Relaxed structures from a DFT study of these cases:
- H2 adsorbed on TiN(111), with a full layer of O in the places of the next N, and H on one O in three, carrying the product of O-H* + Ru(EtCp)(NC4H4) → O-Ru(EtCp)* + pyrrole
- the reaction Ru(EtCp)* + H2 → RuH(EtCp)* + H* (with that H on an atom that held the fragment) on TiN(111), with a full layer of O in the places of the next N, and H on one O in three, carrying the product of O-H* + Ru(EtCp)(NC4H4) → O-Ru(EtCp)* + pyrrole
- the reaction Ru(EtCp)* + H2 → RuH* + EtCpH on TiN(111), with a full layer of O in the places of the next N, and H on one O in three, carrying the product of O-H* + Ru(EtCp)(NC4H4) → O-Ru(EtCp)* + pyrrole

They can include metastable forms and reference structures, such as a clean host or a free molecule. Learned potentials proposed many of the starting structures, and made any amorphous part.

A slab (C7H14N36O24RuTi48), relaxed in r2SCAN+rVV10 with the first 48 atoms held:
130
Lattice="10.3475 0 0 -5.1737 8.9612 0 0 0 30" pbc="T T F"
O 1.725 0 6
O 6.898 0 6
O -0.862 1.494 6
O 4.311 1.494 6
O 1.725 2.987 6
O 6.898 2.987 6
O -0.862 4.481 6
O 4.311 4.481 6
O -3.449 5.974 6
O 1.725 5.974 6
O -0.862 7.468 6
O 4.312 7.468 6
Ti 3.449 0 6.95
Ti 8.623 0 6.95
Ti 0.862 1.494 6.95
Ti 6.036 1.494 6.95
Ti -1.725 2.987 6.95
Ti 3.449 2.987 6.95
Ti 0.862 4.481 6.95
Ti 6.036 4.481 6.95
Ti -1.725 5.974 6.95
Ti 3.449 5.974 6.95
Ti -4.311 7.468 6.95
Ti 0.862 7.468 6.95
N 0 0 8.169
N 5.174 0 8.169
N 2.587 1.494 8.169
N 7.761 1.494 8.169
N 0 2.987 8.169
N 5.174 2.987 8.169
N -2.587 4.481 8.169
N 2.587 4.481 8.169
N 0 5.974 8.169
N 5.174 5.974 8.169
N -2.587 7.468 8.169
N 2.587 7.468 8.169
Ti 1.725 0 9.389
Ti 6.898 0 9.389
Ti -0.862 1.494 9.389
Ti 4.311 1.494 9.389
Ti 1.725 2.987 9.389
Ti 6.898 2.987 9.389
Ti -0.862 4.481 9.389
Ti 4.311 4.481 9.389
Ti -3.449 5.974 9.389
Ti 1.725 5.974 9.389
Ti -0.862 7.468 9.389
Ti 4.312 7.468 9.389
N 0.861 1.495 10.613
N 6.032 1.495 10.614
N -1.718 2.984 10.611
N 3.452 2.985 10.614
N 0.864 4.475 10.612
N 6.034 4.478 10.611
N -1.723 5.975 10.61
N 3.443 5.978 10.612
N -4.311 7.469 10.611
N 0.864 7.467 10.613
N -1.725 8.96 10.61
N 3.443 8.959 10.613
Ti 10.337 0 11.832
Ti 2.584 1.493 11.839
Ti 7.754 1.5 11.845
Ti 5.178 2.995 11.848
Ti 2.594 4.479 11.847
Ti 7.764 4.468 11.819
Ti 0.006 5.966 11.833
Ti 5.161 5.971 11.82
Ti -2.587 7.468 11.842
Ti 0 8.958 11.84
Ti 0.003 2.985 11.85
Ti 2.583 7.468 11.85
N -3.449 5.977 13.041
N -0.862 1.513 13.07
N 4.305 1.483 13.081
N 1.71 2.989 13.071
N 6.884 2.979 13.059
N -0.859 4.478 13.069
N 4.311 4.464 13.062
N 1.742 5.984 13.074
N -0.869 7.472 13.056
N 4.307 7.467 13.072
N 1.734 8.95 13.069
N -3.443 8.957 13.057
Ti 0.901 1.428 14.248
Ti 6.066 1.42 14.249
Ti 8.542 2.998 14.239
Ti 6.061 4.523 14.191
Ti 3.5 5.907 14.249
Ti -1.677 5.967 14.248
Ti 0.788 7.467 14.247
Ti 3.452 0.004 14.308
Ti 8.657 0.08 14.25
Ti 3.368 2.975 14.254
Ti 0.914 4.549 14.254
Ti 6.007 7.504 14.254
O 2.584 1.484 15.277
O 7.753 1.503 15.273
O -2.615 4.533 15.314
O 2.597 4.48 15.277
O -0.001 5.966 15.274
O 5.233 5.971 15.315
O -2.622 7.406 15.285
O -0.006 8.953 15.276
O 5.166 8.959 15.271
O -0.004 2.989 15.379
O 5.179 2.992 15.378
O 2.592 7.47 15.386
H -0.029 2.959 16.341
H 5.207 3.03 16.34
H 2.582 7.479 16.348
Ru -3.421 6.021 16.783
H 8.24 2.826 17.379
H 5.551 0.963 17.527
H -0.504 4.799 17.725
H 5.703 1.304 18.174
H -1.409 7.37 18.211
H -0.659 2.363 18.289
C -1.556 2.988 18.307
H -3.932 8.369 18.3
C -2.313 6.8 18.375
C -3.652 7.332 18.408
C -1.196 4.457 18.503
C -2.378 5.375 18.5
C 5.805 6.22 18.546
H 4.725 6.274 18.547
C 6.574 5.012 18.615
H 6.182 4.015 18.752
H 8.174 2.621 19.129
H -0.667 4.578 19.457

A slab (C7H14N36O24RuTi48), relaxed in r2SCAN+rVV10 with the first 48 atoms held:
130
Lattice="10.3475 0 0 -5.1737 8.9612 0 0 0 30" pbc="T T F"
O 1.725 0 6
O 6.898 0 6
O -0.862 1.494 6
O 4.311 1.494 6
O 1.725 2.987 6
O 6.898 2.987 6
O -0.862 4.481 6
O 4.311 4.481 6
O -3.449 5.974 6
O 1.725 5.974 6
O -0.862 7.468 6
O 4.312 7.468 6
Ti 3.449 0 6.95
Ti 8.623 0 6.95
Ti 0.862 1.494 6.95
Ti 6.036 1.494 6.95
Ti -1.725 2.987 6.95
Ti 3.449 2.987 6.95
Ti 0.862 4.481 6.95
Ti 6.036 4.481 6.95
Ti -1.725 5.974 6.95
Ti 3.449 5.974 6.95
Ti -4.311 7.468 6.95
Ti 0.862 7.468 6.95
N 0 0 8.169
N 5.174 0 8.169
N 2.587 1.494 8.169
N 7.761 1.494 8.169
N 0 2.987 8.169
N 5.174 2.987 8.169
N -2.587 4.481 8.169
N 2.587 4.481 8.169
N 0 5.974 8.169
N 5.174 5.974 8.169
N -2.587 7.468 8.169
N 2.587 7.468 8.169
Ti 1.725 0 9.389
Ti 6.898 0 9.389
Ti -0.862 1.494 9.389
Ti 4.311 1.494 9.389
Ti 1.725 2.987 9.389
Ti 6.898 2.987 9.389
Ti -0.862 4.481 9.389
Ti 4.311 4.481 9.389
Ti -3.449 5.974 9.389
Ti 1.725 5.974 9.389
Ti -0.862 7.468 9.389
Ti 4.312 7.468 9.389
N 0.861 1.495 10.613
N 6.032 1.495 10.614
N -1.718 2.983 10.611
N 3.452 2.985 10.614
N 0.864 4.474 10.612
N 6.034 4.478 10.611
N -1.723 5.975 10.61
N 3.443 5.978 10.612
N -4.311 7.47 10.61
N 0.864 7.467 10.613
N -1.725 8.96 10.61
N 3.443 8.959 10.613
Ti 2.584 1.493 11.839
Ti 7.755 1.499 11.844
Ti 5.178 2.995 11.848
Ti 2.594 4.479 11.846
Ti 7.764 4.468 11.817
Ti 0.004 5.965 11.833
Ti 5.16 5.971 11.819
Ti -2.587 7.468 11.842
Ti 0 8.958 11.84
Ti 5.164 8.96 11.832
Ti 0.003 2.985 11.851
Ti 2.583 7.469 11.851
N -3.448 5.977 13.04
N -0.862 1.513 13.07
N 4.305 1.483 13.082
N 1.71 2.99 13.071
N 6.884 2.978 13.06
N -0.86 4.478 13.069
N 4.311 4.464 13.062
N 1.742 5.984 13.073
N -0.869 7.472 13.057
N 4.308 7.467 13.072
N -3.442 8.956 13.058
N 1.734 8.95 13.071
Ti 0.9 1.43 14.247
Ti 8.542 3 14.238
Ti 6.062 4.523 14.189
Ti 3.501 5.907 14.248
Ti -1.676 5.966 14.249
Ti 0.788 7.467 14.247
Ti 3.451 0.003 14.31
Ti 8.657 0.08 14.251
Ti 6.066 1.416 14.254
Ti 3.367 2.974 14.255
Ti 0.915 4.549 14.254
Ti 6.006 7.505 14.255
O 2.583 1.484 15.276
O 7.754 1.504 15.274
O -2.617 4.533 15.315
O 2.598 4.48 15.277
O -0.001 5.966 15.274
O 5.234 5.969 15.314
O -2.623 7.405 15.286
O -0.006 8.953 15.277
O 5.166 8.959 15.271
O -0.005 2.99 15.379
O 5.178 2.994 15.378
O 2.593 7.468 15.384
H -0.028 2.958 16.341
H 5.207 3.056 16.339
H 2.577 7.474 16.346
Ru -3.423 6.021 16.786
H 8.226 2.821 17.367
H -0.513 4.782 17.747
H -1.395 7.35 18.209
H -0.69 2.343 18.298
C -1.584 2.975 18.305
H -3.907 8.381 18.285
C -2.306 6.793 18.376
C -3.638 7.342 18.403
C -1.216 4.439 18.515
C -2.389 5.369 18.506
C 5.804 6.241 18.546
H 4.725 6.311 18.546
C 6.558 5.024 18.623
H 6.155 4.033 18.77
H 8.133 2.607 19.117
H -0.697 4.551 19.475
H 4.967 8.369 20.832
H 4.381 8.735 21.105

A slab (C7H14N36O24RuTi48), relaxed in r2SCAN+rVV10 with the first 48 atoms held:
130
Lattice="10.3475 0 0 -5.1737 8.9612 0 0 0 30" pbc="T T F"
O 1.725 0 6
O 6.898 0 6
O -0.862 1.494 6
O 4.311 1.494 6
O 1.725 2.987 6
O 6.898 2.987 6
O -0.862 4.481 6
O 4.311 4.481 6
O -3.449 5.974 6
O 1.725 5.974 6
O -0.862 7.468 6
O 4.312 7.468 6
Ti 3.449 0 6.95
Ti 8.623 0 6.95
Ti 0.862 1.494 6.95
Ti 6.036 1.494 6.95
Ti -1.725 2.987 6.95
Ti 3.449 2.987 6.95
Ti 0.862 4.481 6.95
Ti 6.036 4.481 6.95
Ti -1.725 5.974 6.95
Ti 3.449 5.974 6.95
Ti -4.311 7.468 6.95
Ti 0.862 7.468 6.95
N 0 0 8.169
N 5.174 0 8.169
N 2.587 1.494 8.169
N 7.761 1.494 8.169
N 0 2.987 8.169
N 5.174 2.987 8.169
N -2.587 4.481 8.169
N 2.587 4.481 8.169
N 0 5.974 8.169
N 5.174 5.974 8.169
N -2.587 7.468 8.169
N 2.587 7.468 8.169
Ti 1.725 0 9.389
Ti 6.898 0 9.389
Ti -0.862 1.494 9.389
Ti 4.311 1.494 9.389
Ti 1.725 2.987 9.389
Ti 6.898 2.987 9.389
Ti -0.862 4.481 9.389
Ti 4.311 4.481 9.389
Ti -3.449 5.974 9.389
Ti 1.725 5.974 9.389
Ti -0.862 7.468 9.389
Ti 4.312 7.468 9.389
N 0.861 1.495 10.613
N 6.032 1.495 10.614
N -1.718 2.983 10.611
N 3.452 2.985 10.614
N 0.864 4.475 10.612
N 6.035 4.478 10.611
N -1.723 5.975 10.61
N 3.443 5.978 10.612
N -4.311 7.469 10.611
N 0.864 7.467 10.613
N -1.725 8.96 10.61
N 3.443 8.959 10.613
Ti 10.337 0 11.831
Ti 2.584 1.493 11.838
Ti 7.754 1.499 11.844
Ti 5.179 2.995 11.847
Ti 2.594 4.479 11.846
Ti 7.764 4.468 11.818
Ti 0.005 5.966 11.833
Ti 5.16 5.971 11.819
Ti -2.587 7.468 11.842
Ti 0 8.958 11.84
Ti 0.003 2.985 11.85
Ti 2.583 7.468 11.851
N -3.448 5.977 13.041
N -0.862 1.513 13.07
N 4.306 1.482 13.081
N 1.71 2.989 13.07
N 6.883 2.979 13.06
N -0.859 4.477 13.069
N 4.311 4.465 13.061
N 1.742 5.984 13.074
N -0.869 7.472 13.058
N 4.307 7.467 13.072
N -3.442 8.956 13.058
N 1.733 8.95 13.071
Ti 0.901 1.429 14.247
Ti 3.369 2.973 14.249
Ti 8.542 3 14.239
Ti 6.061 4.523 14.19
Ti 3.501 5.907 14.248
Ti -1.676 5.966 14.248
Ti 0.788 7.467 14.248
Ti 3.451 0.003 14.311
Ti 8.657 0.08 14.251
Ti 6.066 1.417 14.256
Ti 0.914 4.548 14.253
Ti 6.007 7.504 14.254
O 2.583 1.485 15.275
O 7.755 1.504 15.275
O -2.616 4.533 15.314
O 2.599 4.479 15.28
O 0 5.966 15.274
O 5.232 5.97 15.315
O -2.623 7.406 15.286
O -0.006 8.953 15.277
O 5.166 8.959 15.27
O -0.003 2.989 15.379
O 5.177 2.993 15.376
O 2.593 7.469 15.385
H -0.028 2.957 16.341
H 5.183 3.054 16.338
H 2.583 7.478 16.347
Ru -3.425 6.018 16.785
H 8.285 2.838 17.372
H 3.319 3.714 17.532
H -0.491 4.831 17.731
H 3.595 3.435 18.167
H -1.434 7.391 18.216
H -0.619 2.391 18.301
C -1.523 3.007 18.306
H -3.968 8.357 18.308
C -2.33 6.808 18.381
C -3.675 7.323 18.412
C -1.182 4.479 18.506
C -2.376 5.382 18.501
H 4.715 6.239 18.543
C 5.795 6.199 18.545
C 6.58 5.001 18.613
H 6.202 3.999 18.743
H 8.201 2.632 19.122
H -0.659 4.606 19.461

A slab (C7H14N36O24RuTi48), relaxed in r2SCAN+rVV10 with the first 48 atoms held:
130
Lattice="10.3475 0 0 -5.1737 8.9612 0 0 0 30" pbc="T T F"
O 1.725 0 6
O 6.898 0 6
O -0.862 1.494 6
O 4.311 1.494 6
O 1.725 2.987 6
O 6.898 2.987 6
O -0.862 4.481 6
O 4.311 4.481 6
O -3.449 5.974 6
O 1.725 5.974 6
O -0.862 7.468 6
O 4.312 7.468 6
Ti 3.449 0 6.95
Ti 8.623 0 6.95
Ti 0.862 1.494 6.95
Ti 6.036 1.494 6.95
Ti -1.725 2.987 6.95
Ti 3.449 2.987 6.95
Ti 0.862 4.481 6.95
Ti 6.036 4.481 6.95
Ti -1.725 5.974 6.95
Ti 3.449 5.974 6.95
Ti -4.311 7.468 6.95
Ti 0.862 7.468 6.95
N 0 0 8.169
N 5.174 0 8.169
N 2.587 1.494 8.169
N 7.761 1.494 8.169
N 0 2.987 8.169
N 5.174 2.987 8.169
N -2.587 4.481 8.169
N 2.587 4.481 8.169
N 0 5.974 8.169
N 5.174 5.974 8.169
N -2.587 7.468 8.169
N 2.587 7.468 8.169
Ti 1.725 0 9.389
Ti 6.898 0 9.389
Ti -0.862 1.494 9.389
Ti 4.311 1.494 9.389
Ti 1.725 2.987 9.389
Ti 6.898 2.987 9.389
Ti -0.862 4.481 9.389
Ti 4.311 4.481 9.389
Ti -3.449 5.974 9.389
Ti 1.725 5.974 9.389
Ti -0.862 7.468 9.389
Ti 4.312 7.468 9.389
N 0.861 1.495 10.613
N 6.032 1.495 10.614
N -1.718 2.983 10.611
N 3.452 2.985 10.614
N 0.864 4.474 10.612
N 6.034 4.478 10.611
N -1.723 5.976 10.61
N 3.443 5.978 10.612
N -4.311 7.47 10.61
N 0.864 7.467 10.613
N -1.725 8.96 10.61
N 3.443 8.959 10.612
Ti 10.337 0 11.832
Ti 2.584 1.492 11.839
Ti 7.755 1.499 11.844
Ti 5.178 2.995 11.848
Ti 2.594 4.479 11.846
Ti 7.764 4.468 11.817
Ti 0.005 5.966 11.833
Ti 5.161 5.971 11.819
Ti -2.587 7.467 11.842
Ti 0 8.958 11.84
Ti 0.003 2.985 11.85
Ti 2.583 7.469 11.851
N -3.448 5.977 13.04
N -0.862 1.513 13.07
N 4.305 1.482 13.083
N 1.71 2.99 13.071
N 6.883 2.978 13.06
N -0.86 4.478 13.069
N 4.311 4.464 13.061
N 1.742 5.984 13.073
N -0.869 7.472 13.058
N 4.308 7.467 13.072
N 1.733 8.95 13.071
N -3.442 8.956 13.058
Ti 0.9 1.429 14.247
Ti 8.542 2.999 14.239
Ti 6.062 4.523 14.188
Ti 3.501 5.907 14.248
Ti -1.677 5.967 14.249
Ti 0.788 7.467 14.248
Ti 3.452 0.003 14.311
Ti 8.657 0.08 14.251
Ti 6.066 1.416 14.255
Ti 3.367 2.974 14.255
Ti 0.914 4.549 14.254
Ti 6.007 7.505 14.255
O 2.583 1.484 15.275
O 7.755 1.504 15.275
O -2.617 4.532 15.313
O 2.598 4.48 15.277
O 0 5.966 15.274
O 5.234 5.969 15.313
O -2.624 7.404 15.288
O -0.006 8.953 15.277
O 5.166 8.959 15.27
O -0.004 2.99 15.378
O 5.178 2.994 15.378
O 2.594 7.468 15.385
H -0.028 2.958 16.34
H 5.207 3.056 16.338
H 2.583 7.475 16.346
Ru -3.426 6.01 16.786
H 8.3 2.814 17.393
H -0.49 4.83 17.704
H -1.443 7.388 18.225
H -0.581 2.396 18.301
C -1.493 3.001 18.316
H -3.987 8.333 18.328
C -2.334 6.798 18.385
C -3.684 7.301 18.423
C -1.166 4.479 18.492
C -2.368 5.37 18.494
C 6.59 4.977 18.606
H 4.715 6.202 18.553
C 5.796 6.169 18.55
H 6.221 3.971 18.74
H 8.253 2.629 19.148
H -0.632 4.623 19.44
H -2.661 5.296 21.34
H -2.384 5.066 21.99

A slab (C7H12N36O24RuTi48), relaxed in r2SCAN+rVV10 with the first 48 atoms held:
128
Lattice="10.3475 0 0 -5.1737 8.9612 0 0 0 30" pbc="T T F"
O 1.725 0 6
O 6.898 0 6
O -0.862 1.494 6
O 4.311 1.494 6
O 1.725 2.987 6
O 6.898 2.987 6
O -0.862 4.481 6
O 4.311 4.481 6
O -3.449 5.974 6
O 1.725 5.974 6
O -0.862 7.468 6
O 4.312 7.468 6
Ti 3.449 0 6.95
Ti 8.623 0 6.95
Ti 0.862 1.494 6.95
Ti 6.036 1.494 6.95
Ti -1.725 2.987 6.95
Ti 3.449 2.987 6.95
Ti 0.862 4.481 6.95
Ti 6.036 4.481 6.95
Ti -1.725 5.974 6.95
Ti 3.449 5.974 6.95
Ti -4.311 7.468 6.95
Ti 0.862 7.468 6.95
N 0 0 8.169
N 5.174 0 8.169
N 2.587 1.494 8.169
N 7.761 1.494 8.169
N 0 2.987 8.169
N 5.174 2.987 8.169
N -2.587 4.481 8.169
N 2.587 4.481 8.169
N 0 5.974 8.169
N 5.174 5.974 8.169
N -2.587 7.468 8.169
N 2.587 7.468 8.169
Ti 1.725 0 9.389
Ti 6.898 0 9.389
Ti -0.862 1.494 9.389
Ti 4.311 1.494 9.389
Ti 1.725 2.987 9.389
Ti 6.898 2.987 9.389
Ti -0.862 4.481 9.389
Ti 4.311 4.481 9.389
Ti -3.449 5.974 9.389
Ti 1.725 5.974 9.389
Ti -0.862 7.468 9.389
Ti 4.312 7.468 9.389
N 0.861 1.495 10.613
N 6.032 1.495 10.614
N -1.718 2.983 10.611
N 3.452 2.985 10.614
N 0.864 4.474 10.612
N 6.034 4.478 10.611
N -1.723 5.976 10.61
N 3.443 5.978 10.612
N -4.311 7.47 10.61
N 0.864 7.468 10.613
N -1.725 8.96 10.61
N 3.443 8.959 10.612
Ti 10.337 -0.001 11.832
Ti 2.584 1.492 11.839
Ti 7.755 1.499 11.844
Ti 5.178 2.995 11.848
Ti 2.594 4.479 11.846
Ti 7.764 4.468 11.817
Ti 0.005 5.966 11.833
Ti 5.161 5.971 11.819
Ti -2.587 7.468 11.842
Ti 0 8.958 11.84
Ti 0.003 2.985 11.85
Ti 2.583 7.469 11.851
N -3.448 5.977 13.04
N -0.862 1.513 13.07
N 4.305 1.482 13.083
N 1.71 2.99 13.071
N 6.883 2.978 13.06
N -0.86 4.478 13.069
N 4.311 4.464 13.061
N 1.742 5.984 13.073
N -0.869 7.472 13.058
N 4.308 7.467 13.072
N 1.733 8.95 13.071
N -3.443 8.956 13.058
Ti 0.9 1.429 14.247
Ti 8.542 3 14.239
Ti 6.062 4.523 14.188
Ti 3.501 5.907 14.247
Ti -1.677 5.967 14.249
Ti 0.788 7.467 14.248
Ti 3.451 0.003 14.311
Ti 8.657 0.08 14.251
Ti 6.066 1.416 14.255
Ti 3.367 2.974 14.255
Ti 0.914 4.549 14.254
Ti 6.007 7.505 14.255
O 2.583 1.484 15.275
O 7.755 1.504 15.275
O -2.617 4.532 15.314
O 2.598 4.48 15.277
O 0 5.966 15.274
O 5.233 5.969 15.312
O -2.624 7.404 15.288
O -0.006 8.953 15.277
O 5.166 8.959 15.271
O -0.004 2.99 15.378
O 5.178 2.993 15.378
O 2.594 7.468 15.385
H -0.029 2.959 16.34
H 5.207 3.056 16.338
H 2.583 7.475 16.346
Ru -3.428 6.012 16.787
H 8.306 2.833 17.387
H -0.489 4.848 17.718
H -1.453 7.4 18.224
H -0.578 2.412 18.298
C -1.491 3.014 18.313
H -4 8.339 18.317
C -2.343 6.808 18.386
C -3.694 7.308 18.418
C -1.169 4.492 18.501
C -2.373 5.38 18.501
H 4.708 6.203 18.547
C 5.789 6.174 18.548
C 6.587 4.985 18.612
H 6.22 3.978 18.746
H 8.251 2.634 19.138
H -0.639 4.631 19.452

A slab (H4N36O24RuTi48), relaxed in r2SCAN+rVV10 with the first 48 atoms held:
113
Lattice="10.3475 0 0 -5.1737 8.9612 0 0 0 30" pbc="T T F"
O 1.725 0 6
O 6.898 0 6
O -0.862 1.494 6
O 4.311 1.494 6
O 1.725 2.987 6
O 6.898 2.987 6
O -0.862 4.481 6
O 4.311 4.481 6
O -3.449 5.974 6
O 1.725 5.974 6
O -0.862 7.468 6
O 4.312 7.468 6
Ti 3.449 0 6.95
Ti 8.623 0 6.95
Ti 0.862 1.494 6.95
Ti 6.036 1.494 6.95
Ti -1.725 2.987 6.95
Ti 3.449 2.987 6.95
Ti 0.862 4.481 6.95
Ti 6.036 4.481 6.95
Ti -1.725 5.974 6.95
Ti 3.449 5.974 6.95
Ti -4.311 7.468 6.95
Ti 0.862 7.468 6.95
N 0 0 8.169
N 5.174 0 8.169
N 2.587 1.494 8.169
N 7.761 1.494 8.169
N 0 2.987 8.169
N 5.174 2.987 8.169
N -2.587 4.481 8.169
N 2.587 4.481 8.169
N 0 5.974 8.169
N 5.174 5.974 8.169
N -2.587 7.468 8.169
N 2.587 7.468 8.169
Ti 1.725 0 9.389
Ti 6.898 0 9.389
Ti -0.862 1.494 9.389
Ti 4.311 1.494 9.389
Ti 1.725 2.987 9.389
Ti 6.898 2.987 9.389
Ti -0.862 4.481 9.389
Ti 4.311 4.481 9.389
Ti -3.449 5.974 9.389
Ti 1.725 5.974 9.389
Ti -0.862 7.468 9.389
Ti 4.312 7.468 9.389
N 0.867 1.487 10.606
N 6.036 1.503 10.609
N -1.721 2.987 10.614
N 3.457 2.991 10.609
N 0.859 4.474 10.609
N 6.037 4.483 10.621
N -1.73 5.973 10.614
N 3.447 5.977 10.614
N 0.854 7.468 10.606
N 6.038 7.462 10.614
N -1.727 8.958 10.609
N 3.445 8.955 10.609
Ti 5.181 0.011 11.816
Ti 10.335 0.003 11.815
Ti 2.593 1.506 11.816
Ti 7.759 1.488 11.826
Ti 0.014 2.964 11.827
Ti 5.171 2.983 11.833
Ti -2.578 4.47 11.839
Ti 2.583 4.476 11.826
Ti 0.009 5.965 11.815
Ti 5.161 5.977 11.839
Ti -2.589 7.464 11.846
Ti 2.559 7.469 11.827
N -0.857 1.507 13.054
N 4.305 1.483 13.065
N 1.71 2.984 13.052
N 6.877 3.008 13.089
N -0.863 4.486 13.062
N 4.34 4.473 13.089
N -3.449 5.975 13.073
N 1.734 5.986 13.054
N -0.877 7.455 13.055
N 4.316 7.47 13.062
N -3.453 8.942 13.055
N 1.729 8.947 13.052
Ti 8.661 0.051 14.221
Ti 0.909 1.419 14.231
Ti 6.079 1.424 14.232
Ti 3.367 2.99 14.232
Ti 8.569 2.951 14.249
Ti 0.887 4.539 14.221
Ti 3.445 5.909 14.25
Ti 0.774 7.471 14.232
Ti 3.47 0.036 14.292
Ti 6.079 4.555 14.317
Ti -1.717 5.95 14.359
Ti 6.011 7.462 14.359
O 5.169 0 15.247
O 2.589 1.49 15.247
O 7.763 1.476 15.248
O 2.571 4.474 15.248
O 10.34 0.008 15.257
O 0.011 5.971 15.257
O -2.558 7.518 15.297
O 0.036 2.962 15.363
O 5.155 2.955 15.362
O -2.372 4.364 15.384
O 4.966 6.102 15.384
O 2.548 7.487 15.363
Ru 6.826 5.849 16.216
H 0.025 2.982 16.326
H 5.181 3 16.325
H 2.57 7.488 16.326
H 6.146 4.671 17.072

A slab (H4N36O24RuTi48, net moment 1.1 μB), relaxed in r2SCAN+rVV10 with the first 48 atoms held:
113
Lattice="10.3475 0 0 -5.1737 8.9612 0 0 0 30" pbc="T T F"
O 1.725 0 6
O 6.898 0 6
O -0.862 1.494 6
O 4.311 1.494 6
O 1.725 2.987 6
O 6.898 2.987 6
O -0.862 4.481 6
O 4.311 4.481 6
O -3.449 5.974 6
O 1.725 5.974 6
O -0.862 7.468 6
O 4.312 7.468 6
Ti 3.449 0 6.95
Ti 8.623 0 6.95
Ti 0.862 1.494 6.95
Ti 6.036 1.494 6.95
Ti -1.725 2.987 6.95
Ti 3.449 2.987 6.95
Ti 0.862 4.481 6.95
Ti 6.036 4.481 6.95
Ti -1.725 5.974 6.95
Ti 3.449 5.974 6.95
Ti -4.311 7.468 6.95
Ti 0.862 7.468 6.95
N 0 0 8.169
N 5.174 0 8.169
N 2.587 1.494 8.169
N 7.761 1.494 8.169
N 0 2.987 8.169
N 5.174 2.987 8.169
N -2.587 4.481 8.169
N 2.587 4.481 8.169
N 0 5.974 8.169
N 5.174 5.974 8.169
N -2.587 7.468 8.169
N 2.587 7.468 8.169
Ti 1.725 0 9.389
Ti 6.898 0 9.389
Ti -0.862 1.494 9.389
Ti 4.311 1.494 9.389
Ti 1.725 2.987 9.389
Ti 6.898 2.987 9.389
Ti -0.862 4.481 9.389
Ti 4.311 4.481 9.389
Ti -3.449 5.974 9.389
Ti 1.725 5.974 9.389
Ti -0.862 7.468 9.389
Ti 4.312 7.468 9.389
N 0.865 1.489 10.607
N 6.035 1.501 10.612
N -1.721 2.987 10.614
N 3.456 2.989 10.612
N 0.859 4.473 10.607
N 6.036 4.481 10.619
N -1.726 5.973 10.615
N 3.448 5.977 10.614
N -4.311 7.466 10.615
N 0.857 7.468 10.607
N -1.727 8.958 10.609
N 3.444 8.955 10.607
Ti 5.175 0.009 11.819
Ti 10.327 0.014 11.823
Ti 2.593 1.499 11.819
Ti 7.763 1.488 11.829
Ti 0.011 2.969 11.833
Ti 5.171 2.983 11.839
Ti 2.581 4.48 11.829
Ti 7.763 4.475 11.84
Ti 0.022 5.963 11.823
Ti 5.168 5.973 11.84
Ti -2.591 7.46 11.847
Ti 2.566 7.469 11.833
N -0.857 1.505 13.055
N 4.306 1.484 13.071
N 1.71 2.985 13.057
N 6.878 3.004 13.085
N -0.862 4.486 13.063
N 4.336 4.471 13.085
N 1.732 5.984 13.055
N 6.898 5.973 13.081
N -0.875 7.462 13.055
N 4.316 7.47 13.063
N -3.448 8.947 13.054
N 1.73 8.948 13.057
Ti 8.667 0.051 14.234
Ti 0.902 1.418 14.236
Ti 6.08 1.425 14.236
Ti 8.577 2.932 14.23
Ti 3.368 2.991 14.236
Ti 0.884 4.545 14.234
Ti 3.425 5.907 14.23
Ti 0.777 7.464 14.236
Ti 3.472 0.041 14.306
Ti 6.084 4.564 14.32
Ti -1.719 5.964 14.316
Ti 6.025 7.468 14.316
O 5.171 0 15.254
O 2.588 1.491 15.254
O 7.762 1.476 15.257
O -2.439 4.39 15.343
O 2.571 4.473 15.257
O -0.002 5.969 15.265
O 5.022 6.057 15.344
O -2.558 7.519 15.301
O 5.17 8.957 15.265
O 0.021 2.97 15.371
O 5.162 2.967 15.369
O 2.561 7.477 15.371
H 0.011 2.977 16.334
H 5.188 3.012 16.332
Ru 6.825 5.847 16.312
H 2.573 7.473 16.334
H 6.155 4.688 17.186
